First-principles data

amorphous InGaZnO4 quenched at 270 K/ps, Zn atom (bonded to 4 O; to 5 O without the defect; 3.91 Å from the defect) at an O vacancy (charge 0; the missing O was bonded to 1 In, 1 Ga and 2 Zn; nearest metals Zn at 1.8 Å, Ga at 1.9 Å, In at 2.0 Å, Zn at 2.5 Å and Zn at 3.7 Å) | r2SCAN meta-GGA (remark: such values missed their lab check; a learned potential made the glass) | nuclear quadrupole coupling constant C_Q of ⁶⁷Zn: 27.4 MHz | ηQ: 0.46